Computed values

* Fe₂Ta₂O₇ (C2/m): r2SCAN+U zz component of the Fe electric-field-gradient tensor in its principal axis system 17.6 ×10²¹ V/m², electric field gradient asymmetry η at the iron nucleus 0.47, zz component of the Ta electric-field-gradient tensor in its principal axis system -5.95 ×10²¹ V/m², electric field gradient asymmetry η at the tantalum nucleus 0.02, abs(CQ) for Ta 456 MHz, highest nuclear quadrupole resonance frequency of tantalum 97.7 MHz
* Ca₃LaPt₈ (P3m1): r2SCAN free-carrier plasma energy without interband screening 2.88 eV, smallest eigenvalue of the unscreened plasma frequency tensor 2.11 eV, localised surface plasmon Q factor (−ε1/ε2) for 633 nm light 0.15, solar-weighted absorptance of an optically thick sample 42 %, daylight transmittance of a 10 nm film 26 %, hyperbolic bandwidth 0.00 eV
* CaSn(OH)₂Br₂ (P3m1): r2SCAN r2SCAN gap without SOC 2.69 eV
* Sr₃Mg₂Bi₄ (C2/m): r2SCAN+rVV10 colour parameter L* 68, redness (a*) 1, CIE 1976 b* coordinate -7, chroma in the CIE L*a*b* colour space 7